Simulation summary

Formula, Symmetry, System, Theory, Remark, Result
amorphous InGaZnO_x (In/Ga/Zn molar ratio 1/1/4), -, "O atom (bonded to 1 Ga and 3 Zn; 3.68 Å from the defect) at an O vacancy (charge 0; the missing O was bonded to 3 Zn; nearest metals Zn at 1.6 Å, Zn at 1.7 Å, Zn at 2.1 Å, Zn at 3.0 Å and Zn at 3.0 Å)", r2SCAN, not checked against measurements; a learned potential made the glass; with the core hole its sign may differ, initial-state O 1s binding-energy shift (relative to its element's mean in the defect-free film) 0.15 eV; initial-state O 1s binding-energy shift (relative to the same atom without the defect) 0.01 eV
"Ca+Nb co-substituted GaN in the zinc blende structure (cation site fractions: Ca 33.3%, Nb 16.7%)", -, "zero stress, one Ga24Ca16Nb8N48 special quasirandom structure (SQS)", r²SCAN+rVV10, not checked against measurements, lattice constant a 4.794 Å
(-111) face of β-ZrF4, -, "ligand transfer F* + Hhfac → hfac* + HF, which hands hfac to a top Zr atom (originally bonded to 6 F), in-plane supercell area: 1.80 nm2", ωB97M-V//r²SCAN+rVV10, r2SCAN+rVV10 missed its lab check on barriers; the barrier may be largely the molecule's release from another site, "activation barrier (from the adsorbed state) 0.93 eV; transition-state energy (relative to the separated reactants) -0.12 eV; reverse barrier (from the adsorbed products) 0.18 eV; overall barrier (largest rise from any state to a later one, desorption included) 0.93 eV"
gallium mononitride (GaN), -, "pair made of the F interstitial and the H interstitial, total magnetic moment 0 μB for q = +2 and 1 μB for q = +1", HISS, the same atoms are lower as another defect; it has rearranged away from the named sites; this method missed its lab check, transition level above valence band (+2/+1) 1.80 eV; transition level below conduction band (+2/+1) 2.26 eV
α-cristobalite SiO2 (101) with silanol number α_OH = 4.9 nm⁻² (single silanols), -, "O atom (in C2H7O3Si; bonded to H and O; accepting an H bond from O, donating an H bond to O) of the adsorbed product of the step O-SiHMe2* + O3 → O-SiMe2(OOOH)* (earlier: SiH2Me2 binds at O-H and loses H as H2), adsorption density 0.61 nm⁻²", r²SCAN+rVV10, the product may have lower forms, bond length O-H 0.98 Å; bond length O-O 1.42 Å; hydrogen-bond length from H to its acceptor (accepted from O) 1.87 Å; hydrogen-bond length from H to its acceptor (donated to O) 1.86 Å; height above the adsorbate-free surface's top heavy atom 1.4 Å
pristine (-111) facet of m-HfO2, -, "N atom (in C6H18N3Zr; bonded to 2 C and Zr, and to Hf of the surface; one of 2 alike) of the adsorbed product of the step Zr(NMe2)4 → Zr(NMe2)3* + NMe2*, adsorption density 0.76 nm⁻²", PBEsol ΔSCF on r²SCAN+rVV10 geometries, not checked against measurements; the product may have lower forms, core-level N 1s binding-energy shift (relative to N bonded to 2 C and Zr in gaseous Zr(NMe2)4) 0.45 eV
a regular C-O bond near the interface of SiO2 on 4H-SiC(1-100), -, "0.4 Å into the amorphous SiO2 from interface 1, total charge 0, reaction: C-O + H2O → C-OH + H-O", RPBE, one path at one site in one model; may include a change elsewhere in the stack; the reactants have a lower arrangement; not checked against measurements, energy of the initial state relative to the neutral site alone and H2O in the gas 1.25 eV
reaction Ru(cod)(CO)3* → Ru(CO)3* + cod* on Ru(0001) precovered with 7.5 NH per nm², -, "1.59 nm² cell, cod: 1,5-cyclooctadiene", r²SCAN+rVV10//rev-vdW-DF2, "the same calculation in rev-vdW-DF2 missed its lab check on clean surfaces' barriers; the layer has a lower arrangement that the search missed; only an estimate, as no saddle converged", "energy of the transition state relative to the gas-phase reactant -1.41 eV; energy of the transition state less that on the clean surface, both relative to the gas 1.16 eV"
the aqueous cleavage of the Ge-Si bond of GeH(OH)2-SiH3 (a cluster model of SiGe) by water (helped by H3PO4), -, "3 further explicit waters, etchant at 1 mol/L, direct path with no adduct", ωB97M-V/SMD//B3LYP-D4, this method missed its lab check, "electronic energy of the reactant complex relative to the separated reactants -46.4 kJ/mol; electronic energy of the first transition state relative to the separated reactants (Ge-O forms, Ge-Si breaks and H transfer) 112.1 kJ/mol; electronic energy of the intermediate relative to the separated reactants (with the bond broken and a new group on the center) 106.6 kJ/mol; electronic energy of the second transition state relative to the separated reactants (2 H transfers) 116.9 kJ/mol; electronic energy of the product complex relative to the separated reactants -59.4 kJ/mol"
amorphous InGaZnO_x (In/Ga/Zn molar ratio 3/1/2), -, "In atom (with a share of the trapped electrons; neighbours O at 2.08, 2.12, 2.19, 2.20 and 2.34 Å; nearest metal Ga at 3.07 Å; 2.19 Å from the defect) at an O vacancy with one H 4.4 Å away (charge -1; as H on metal; the missing O was bonded to 3 In; the metals nearest to the vacant site are In at 1.5 Å, In at 2.2 Å, Ga at 2.5 Å, In at 2.7 Å and In at 3.5 Å)", r²SCAN ΔSCF, "not checked against measurements; a learned potential made the glass; it may ionize in a larger cell; metals trap two of the electrons, and in HSE06 such forms are almost never as stable as charge +1; includes a lasting rearrangement of the glass; without the cell's charged background, about 0.2 eV higher per unit of positive charge", core-level In 3d binding-energy shift (relative to its element's mean in the defect-free film) -0.17 eV
P diffusion along the coincidence-site-lattice interface between Mo(110) and Ti-terminated TiN(111), -, "commensurate 14:13 interface supercell, rotated 0.8°, TiN strained 0.2%/-2.7%", RPBE, the same calculation in r2SCAN missed its lab check; an idealized interface, "activation energy including any defect formation (along [-111]) 3.23 eV; activation energy including any defect formation (along [1-12]) 3.23 eV; activation energy in the easiest direction minus the bulk's -0.39 eV; activation energy in the easiest direction minus the bulk's, plus the segregation energy -1.20 eV"
bare Ta(110) surface, -, "surface Ta atom (bonded to 10 Ta, and to N of the adsorbate; 0.2 Å above the adsorbate-free surface's top heavy atom; one of 2 alike) beside reacted N2O (split into N2 (on Ta) and O (on Ta)), adsorption density 0.81 nm⁻²", PBEsol ΔSCF on r²SCAN+rVV10 geometries, other products may be lower, "core-level Ta 4f7/2 binding energy (from the Fermi level, calibrated to one measured line) 22.39 eV; core-level Ta 4f7/2 binding-energy shift (relative to the substrate's own line) 0.82 eV"
AlGa7As8, No. 216, "Mo replacing Al, alloy with an ordered atomic arrangement", r²SCAN with HSE06 band edges, "spin-orbit coupling matters here, and is left out; less sure for a partly filled d or f shell; a charge may not be stable", transition level above valence band (+1/0) 1.02 eV; transition level below conduction band (+1/0) 0.46 eV; transition level above valence band (0/-1) 1.09 eV; transition level below conduction band (0/-1) 0.39 eV
Sc on Se's site in free-standing monolayer 2H-WSe2, -, -, r²SCAN+rVV10, not checked against measurements, formation energy when neutral (from hcp Sc and solid Se) 2.17 eV
clean rutile TiO2(110) surface, -, "C atom (in C2H5; bonded to 3 H and C) of the adsorbed product of the step ZnEt2 → ZnEt* + Et*, adsorption density 0.87 nm⁻²", r²SCAN ΔSCF on r²SCAN+rVV10 geometries, not checked against measurements; the product may have lower forms, core-level C 1s binding-energy shift (relative to C bonded to 3 H and C in gaseous ZnEt2) -0.45 eV; initial-state part of the C 1s shift (relative to C bonded to 3 H and C in gaseous ZnEt2) 1.01 eV; final-state (screening) part of the C 1s shift (relative to C bonded to 3 H and C in gaseous ZnEt2) -1.46 eV
Bi3SbTe6, No. 166, "F replacing Te, chemically ordered alloy, 3a site, 6 Bi neighbors, mean bond length 3.26 Å", HSE06, a charge may not be stable; a further charge may be stable; this method missed its lab check, highest stable charge 1 e; lowest stable charge -1 e
amorphous gallium zinc oxide with an atomic Ga:Zn ratio of 2:1, -, "Ga atom (bonded to 4 O; 3.74 Å from the defect) at interstitial H (charge +1; as a hydroxyl; nearest metals Zn at 2.4 Å, Zn at 2.5 Å, Ga at 2.6 Å, Zn at 2.7 Å and Ga at 3.0 Å)", LAK on r²SCAN geometries, such values missed their lab check; a learned potential made the glass; includes a lasting rearrangement of the glass, quadrupole coupling C_Q of ⁷¹Ga 15.5 MHz
(111) surface of germanium with every outermost atom terminated by a single hydrogen atom, -, "etch step (*Ge)GeCl3 → *GeCl + GeCl2(g) (GeCl2 leaving), lateral cell size: 1.25 nm²", HSE06-D3(BJ)//r²SCAN+rVV10 with a ωB97M-V cluster correction, r2SCAN+rVV10 missed its lab check on desorption, reaction energy (to the separated products) 1.06 eV; desorption energy of the gaseous product 0.52 eV
gaseous Mo(PhEt)(CO)2, -, name: dicarbonyl(ethylbenzene)molybdenum, binary-encounter-Bethe (BEB) theory on Hartree-Fock orbitals with an ωB97M-V threshold, not checked against measurements, total electron-impact ionization cross section at 8 eV 0.606 Å²; total electron-impact ionization cross section at 10 eV 2.05 Å²
amorphous Ga-Zn oxide (Ga:Zn = 5:1), -, "Ga atom (bonded to 4 O; 3.36 Å from the defect) at interstitial H (charge -1; as a hydroxyl; nearest metals Ga at 2.2 Å, Zn at 2.5 Å, Ga at 2.5 Å, Ga at 2.7 Å and Ga at 3.1 Å)", HSE06 on r²SCAN geometries, such values missed their lab check; a learned potential made the glass; metals trap two of the electrons; includes a lasting rearrangement of the glass, quadrupole coupling C_Q of ⁷¹Ga 8.9 MHz
"parallel bilayer CdBr2, AbC AbC → AbC BcA sliding", -, "stacking notation starts at the bottom, capitals mark anions", r²SCAN+rVV10, -, lattice constant (fixed at the lone layer's) 3.966 Å
lead monotelluride (PbTe), No. 225, "(1 1 1) surface, relaxed 1×1 slab, t = 18.9 Å, layer spacing d = 1.89 Å at the cut, as-cleaved Te/Pb surfaces, uppermost Pb on the Pb surface", r2SCAN, may depend on the slab's thickness, outward displacement from the bulk site 0.28 Å; lateral displacement from the bulk site 0.00 Å; Bader charge 0.46 e; shortest Pb-Te distance 3.074 Å
slab of hexagonal wurtzite AlN(0001) in contact on both sides with the (0001) surface of short-circuited ruthenium electrodes, -, "8 cation planes thick, hcp Ru strained to fit the film, abrupt single-domain model, with 1/3 H added for each outermost cation at its top interface, at the bottom electrode", LDA on r²SCAN+rVV10 geometries, the same calculation in r2SCAN+rVV10 missed its lab check; sensitive to the k-mesh; includes any change in the interface's bonding, change in the electron barrier on polarization switching (pointing away from the electrode minus toward it) -0.22 eV
amorphous In-Ga oxide (In:Ga = 1:5), -, "O atom (neighbours Ga at 1.87 Å (which has 5 O), Ga at 1.97 Å (4 O), In at 2.03 Å (6 O); 3.56 Å from the defect) at an O vacancy (charge 0; the missing O was bonded to 4 Ga; nearest metals Ga at 1.9 Å, Ga at 1.9 Å, Ga at 2.4 Å, Ga at 2.8 Å and Ga at 3.1 Å), 1 eV broadening, energy scale calibrated to ZnO's measured peak", r²SCAN with a full core hole, such values missed their lab check; a learned potential made the glass; includes a lasting rearrangement of the glass, onset of the O K-edge absorption (where the cross-section reaches 0.25 Mb) 531.67 eV; centroid of the O K-edge absorption (over 528 to 548 eV) 538.94 eV; peak energy of the O K-edge absorption (1st of 3 peaks) 533.5 eV; peak energy of the O K-edge absorption (2nd of 3 peaks) 535.5 eV; peak energy of the O K-edge absorption (3rd of 3 peaks) 541.1 eV